Within LDA, FeLuTe3 (space group Pm-3m) (lattice fixed to that of LaFeTe3) (remark: doubtful) is found to have a net moment of 0.4 μB/atom.
Within LAK, CrN3Ta2 (space group P-62m) (at p = 9 GPa) is found to have a net moment of 0.3 μB/atom.
CsCl-type MnRh was studied in PBEsol, where its net moment equals 2.0 μB/atom.
B2CoFe (space group P21/m) (ε = +4.5% along [001], all other strain components zero) was studied in PBE, where its net moment equals 0.3 μB/atom.
alpha′-CoFe (biaxial ε∥ = -1%, (001) plane) was studied in PBE, where its net moment equals 2.3 μB/atom. When unstrained CoFe (Pm-3m) is measured, the saturation moment per atom is 2.5 μB (0 K).
Within PBEsol, WReS2Se2 (space group P-6m2) (at 6 GPa) is found to have a net moment of 0.0 μB/atom.
AgFeLiTe2 (space group C2/m) (at p = 6 GPa) was studied in SCAN (remark: not the ground state), where its net moment equals 0.6 μB/atom.
Within LDA, Cl6FeK3Na (space group R-3m) is found to have a net moment of 0.4 μB/atom.